Calculated properties

monoclinic HfO2 (P21/c), Ti on Hf's site next to interstitial N, net spin 0 μB at charge +3 and 1 μB at charge +2, in a metastable form at charge +3 by HSE (remark: such values missed their lab check) → ΔE$_{rel}$ at q = +3, initial geometry q = +2 1.35 eV, Huang–Rhys factor for lattice relaxation after the charge-state change +2 → +3, evaluated in charge state +3 31, effective phonon energy ħΩ in charge state +3, along the +3/+2 configuration coordinate 39 meV, ΔE$_{rel}$ at q = +2, initial geometry q = +3 1.43 eV, Huang–Rhys factor for lattice relaxation after the charge-state change +3 → +2, evaluated in charge state +2 33, effective phonon energy ħΩ in charge state +2, along the +3/+2 configuration coordinate 38 meV
near-interface C dangling bond (top-layer C_Si, three C–C back bonds) in model 4 of polar-face 4H-SiC/SiO$_{2}$, 0.9 Å into the 4H-SiC from interface 1, the Si face, (0001), of 4H-SiC against SiO2, total charge 0, reaction: C-H + NH3 → C-NH2 + H2 by r²SCAN + transition-state theory with a kT/h prefactor (remark: one path at one site in one model; the bonds that change differ from those named; not checked against measurements) → order of magnitude, log10(k/s⁻¹), of the forward rate with zero-point vibrational energy correction at 125 °C -31.2, order of magnitude, log10(k/s⁻¹), of the forward rate with zero-point vibrational energy correction at 400 °C -13.0, zero-point-corrected log10 of the reverse reaction rate in s⁻¹ at 125 °C -23.3, zero-point-corrected log10 of the reverse reaction rate in s⁻¹ at 400 °C -8.3
Co atom inserted into amorphous Y$_{2}$Si$_{2}$O$_{7}$, q = -1, E$_{F}$ = E$_{g}$/2 above the VBM, average of the lowest-energy sites of all cells by r²SCAN (remark: not checked against measurements; a learned potential made the glass; the glass settled further in some cells) → incorporation energy with respect to bulk Co 3.71 eV, solution energy referenced to the isolated Co atom -0.91 eV
zincblende Si$_{0.5}$Ge$_{0.5}$, Mn$_{Si}$ defect, an ordered alloy, charge +1, spin 1, about Td symmetry, nucleus: Si with 4 Ge at 2.40 Å, 6.79 Å from the atom with the most spin, mean of 12 alike by PBEsol on HSE06 geometries (remark: may be spin-contaminated) → ∫(ρ↑ − ρ↓) dV over the atom's Voronoi cell -0.004 electrons
wurtzite gallium nitride, Sc$_{Ga}$–F$_{i}$ pair, net spin moment: 1 μB for charge 0, 0 μB for charge -1 by DD-r²SCAN + one-dimensional multiphonon theory with HSE06 coupling (remark: one charge is never the lowest (negative U); other routes probably dominate; such values missed their lab check badly, and real capture can be far faster) → direct NMP electron capture cross section, 300 K, charge state 0 7.2e-21 cm²
Fe atom inserted into amorphous Si$_{3}$N$_{4}$, charge state q = -1, lowest-energy site per supercell, averaged over supercells by r²SCAN (remark: this method missed its lab check; a learned potential made the glass; the guest binds to a flaw of the glass in some cells) → d$_{NN}$ of Fe 2.01 Å
β-Si$_{3}$N$_{4}$(0001) (6.0 NH$_{2}$/nm², 6.0 NH/nm²), C atom (in C6H18N3Zr; bonded to 3 H and C; one of 2 alike) of the adsorbed product of the step N-Zr(NEtMe)3* + NH3 → N-Zr(NH2)(NEtMe)2* + HNEtMe (earlier: Zr(NEtMe)4 binds at N-H and loses NEtMe as HNEtMe), surface concentration Γ = 0.67 nm⁻² by PBEsol ΔSCF on r²SCAN+rVV10 geometries (remark: its lab check passed, but had no case like this; the product may have lower forms) → C 1s core ionization energy (relative to the vacuum level of the surface with no adsorbate, calibrated using one experimental peak) 288.68 eV
Hf_In near the a-HfO$_{2}$/a-In$_{3}$GaZn$_{2}$O$_{8}$ interface, 4.6 Å into the amorphous In3GaZn2O8 from interface 1, at a site bonded to 6 O, Fermi level at the VBM of amorphous In3GaZn2O8, against hcp Hf and tetragonal In by HSE (remark: one site in one model; a hybrid's energy for a metal is a doubtful reference; not checked against measurements) → defect formation energy in charge state +1 -8.06 eV
reaction Mo(PhEt)2* → Mo(PhEt)* + PhEt* on Mo(321) precovered with 5.4 CO per nm², 1.67 nm² cell, PhEt: ethylbenzene by harmonic transition-state theory on optB88-vdW//rev-vdW-DF2 (remark: the same calculation in rev-vdW-DF2 missed its lab check on clean surfaces' barriers; may be too fast, as any rise to the separated fragments isn't counted) → log10 of the reactive uptake coefficient at 300 °C, excluding site blocking by the layer 0.0
α-cristobalite SiO2(101) with 4.9 single silanols per nm², reaction O-Mg(C5H5)* + N2H4 → O-Mg(NHNH2)* + CpH (co-reactant's ligand exchange; following O-H* + MgCp2 → O-Mg(C5H5)* + CpH; the grafted Mg is bonded to one O and one OH of the surface), 1.63 nm² cell by rev-vdW-DF2//r²SCAN+rVV10 (remark: r2SCAN+rVV10 missed its lab check on barriers; a lower path may exist; other bonds change too) → reverse barrier height measured from the adsorbed product state 0.53 eV, overall barrier for reaction and desorption, taken as the largest uphill energy difference from any earlier to any later state 1.16 eV
monoclinic zirconium dioxide (P2$_{1}$/c), Mg$_{Zr}$–Ta$_{Zr}$ pair, charge -2, spin 1/2, about C1 symmetry, nucleus: Zr with 7 O at 2.07 to 2.26 Å, 3.47 Å from the atom with the most spin by HSE (remark: hardly checked against measurements for such a metal; the isotropic part is numerically unsure by about 3 MHz; the isotropic part lacks core polarization) → ⁹¹Zr principal hyperfine coupling constant of smallest magnitude -4.88 MHz, A(⁹¹Zr) principal value (middle in magnitude) -5.26 MHz, ⁹¹Zr hyperfine interaction tensor eigenvalue of greatest magnitude -6.74 MHz
beta-gallium(III) oxide (C2/m), Al$_{Ga}$–Mg$_{Ga}$ pair, charge 0, spin 1/2, on the Ga site with 6 O at a mean 2.00 Å and the Ga site with 6 O at a mean 2.00 Å, about C1 symmetry, nucleus: O with 2 Ga at 1.81 to 1.82 Å and 1 Mg at 1.97 Å, 2.88 Å from the atom with the most spin by r²SCAN on HSE06 geometries (remark: in a test radical the isotropic part was over 25% off the all-electron value) → ¹⁷O hyperfine coupling (A$_{xx}$ + A$_{yy}$ + A$_{zz}$)/3 -8.37 MHz, axial component of the ¹⁷O hyperfine tensor, (A∥ − A$_{iso}$)/2 -9.48 MHz